Calculated properties

| compound | space group | system | method | mean density of states in a window of roughly ±0.2 eV centred on E$_{F}$ [states/eV per atom] | spin polarisation of the electronic states near the Fermi level [%] | maximum atom-resolved spin moment [μB] |
|---|---|---|---|---|---|---|
| zirconium manganese germanide (ZrMnGe) | Pnma | (010) surface plane, 7.4 Å thick | DFT-r2SCAN | 0.665 | -10.74 | 3.769 |